Computed values

At the a mean-field microkinetic model on r2SCAN+rVV10//rev-vdW-DF2 (worse than guessing on published processes) level, Ru thermal ALD on Ru(0001) with RuCl₄ as the precursor and Si₂H₆ as the co-reactant (doses: 10 Pa for 2 s then 100 Pa for 10 s, with 5 s purges) (remark: this model missed its lab check; some by-products' volatility is assumed; the precursor may be bound too weakly, as this method favours another spin; self-limited growth; the outcome rests on a by-product's vapour pressure, which is very unsure) shows a net Ru gain per ALD cycle at a substrate temperature of 400 °C of 12 atoms/nm².